Within DFT-LDA, a neutral sulfur-on-copper antisite defect (S(Cu)) in copper(I) sulfate (Fddd) (28-atom cell, from the pure elements) (remark: doubtful: it includes the strain energy of another functional's geometry) is found to have a defect formation enthalpy ΔHf of 0.7 eV.